First-principles data

With ωB97M-V//ωB97X-D3(BJ), we obtain for the gas-phase ion-pair formation e⁻ + GaMe2(SMe) → GaMe(SMe)⁺ + CH3⁻ + e⁻ (remark: not checked against measurements) a reaction threshold energy from thermochemistry at 0 K of 9.50 eV.